{"formula": "tetragonal Mo-Rh-Cu compound MoRh2Cu", "sg": "I4/mmm, #139", "xc": "MACE-MPA-0 (machine-learned potential)", "formation enthalpy [eV/atom]": -0.1}
{"formula": "hexagonal V2NSb", "sg": "P63/mmc, #194", "xc": "PET-OMAD-S (machine-learned potential)", "VRH shear modulus G [GPa]": 50.63, "modulus of elasticity (Hill average) [GPa]": 137.5, "elastic stiffness constant C11 [GPa]": 234.6, "elastic stiffness constant C12 [GPa]": 130.4, "elastic stiffness constant C13 [GPa]": 117.0, "elastic stiffness constant C33 [GPa]": 249.3}
{"formula": "orthorhombic RhGeO4", "sg": "Cmmm, #65", "xc": "PBEsol", "softest optical mode frequency at q = 0 (negative if unstable) [1/cm]": 128.3}
{"formula": "Tl2SrPb2Se4", "sg": "C2/m", "case": "on the lattice of Cs2SrPb2Se4", "xc": "r2SCAN", "softest optical mode frequency at q = 0 (negative if unstable) [1/cm]": 17.00}
{"formula": "NaLi2Nb3O6", "sg": "Cm", "xc": "HSE06", "formation enthalpy [eV/atom]": -2.4}
{"formula": "orthorhombic Zr-Ag compound ZrAg5", "sg": "Cmmm, #65", "case": "keeping the ZrPd5 lattice", "xc": "r2SCAN", "mean nearest-neighbour distance [angstrom]": 2.782, "average Ag-site bond length (12 nearest neighbors) [angstrom]": 2.809}
{"formula": "trigonal Ga3Al3TeSe2S3", "sg": "P31m, #157", "xc": "HSE06+D3(BJ)", "bulk modulus B [GPa]": 37}
{"formula": "tetragonal Na2SrSiO4", "sg": "I-42m, #121", "xc": "SOGGA11", "remark": "doubtful: it relaxed to a cell whose proportions differ from the given one's by over 8%", "calculated minimum direct energy gap [eV]": 4.625}